{"formula": "monoclinic V₄Mo₂N₃", "sg": "C2, No. 5", "xc": "PBEsol", "bulk modulus [GPa]": 300}
{"formula": "tetragonal Ta₈Al", "sg": "I4/mmm, No. 139", "case": "-0.5% isotropic strain within the (001) plane", "xc": "HSE06", "density of states within about 0.2 eV of the Fermi level [states/eV per atom]": 0.712, "energy relative to the unstrained cell [meV/atom]": 0.621, "mean in-plane stress, positive in tension [GPa]": -1.214}
{"formula": "tetragonal TaRh₂Al", "sg": "P4/mmm, No. 123", "case": "in the WRh₂Al lattice", "xc": "PBEsol", "density of states within about 0.2 eV of the Fermi level [states/eV per atom]": 0.462, "mean Fermi velocity [10⁵ m/s]": 6.420}
{"formula": "monoclinic Zn₂HgPI₃", "sg": "Pm, No. 6", "xc": "r2SCAN+SOC", "energy of formation [eV/atom]": -0.57}
{"formula": "hexagonal Mg₄TeSe₃", "sg": "P6₃mc, No. 186", "xc": "PBEsol", "mean electronic relative permittivity": 5.005, "mean lattice thermal conductivity at 300 K [W/(m K)]": 6.753, "lattice thermal conductivity across the c axis at 300 K [W/(m K)]": 6.362, "lattice thermal conductivity along the c axis at 300 K [W/(m K)]": 7.533, "mean lattice thermal conductivity at 300 K with a single isotope of each element [W/(m K)]": 7.018, "long-wavelength refractive index (mean over directions)": 2.237}
{"formula": "tetragonal MgZrRuAg", "sg": "P4mm, No. 99", "xc": "PET-OMat-S (machine-learned potential)", "lowest optical phonon at the zone centre (negative if imaginary) [cm⁻¹]": 94.05}
{"formula": "rhombohedral MgHg₄S₃Te₂", "sg": "R3m, No. 160", "xc": "r2SCAN", "energy of formation [eV/atom]": -0.35}
{"formula": "tetragonal Ta₃Fe", "sg": "P4/mmm, No. 123", "xc": "EAM (force field)", "remark": "doubtful: it relaxed to a cell whose proportions differ from the given one's by over 8%; without LO-TO splitting", "top optical phonon [cm-1]": 201}
{"formula": "InAl3PAs3", "sg": "Pmm2", "case": "at 8 GPa", "xc": "PBEsol", "remark": "doubtful", "mean electronic relative permittivity": 9.624, "long-wavelength refractive index (mean over directions)": 3.102}
{"formula": "trigonal LiInGeF₆", "sg": "P312, No. 149", "xc": "HSE06", "energy of formation [eV/atom]": -2.56}
{"formula": "tetragonal CsKPdH₂", "sg": "I4mm, No. 107", "xc": "PET-MAD-S 1.6 (machine-learned potential)", "shear modulus (Hill average) [GPa]": 7.32, "Young's modulus (Hill average) [GPa]": 19.02, "elastic constant C11 [GPa]": 28.08, "elastic constant C12 [GPa]": 11.75, "elastic constant C13 [GPa]": 8.37, "elastic constant C33 [GPa]": 29.12}
{"formula": "trigonal TiNi₂Al₃", "sg": "P3̄m1, No. 164", "xc": "PBEsol", "density of states within about 0.2 eV of the Fermi level [states/eV per atom]": 0.543, "Drude plasma energy (mean over directions) [eV]": 4.319, "Drude plasma energy (in the basal plane) [eV]": 3.943, "Drude plasma energy (along c) [eV]": 4.987, "resistivity times mean free path, ρλ (mean over directions) [10⁻¹⁶ Ω m²]": 11.66, "resistivity times mean free path, ρλ (in the basal plane) [10⁻¹⁶ Ω m²]": 13.83}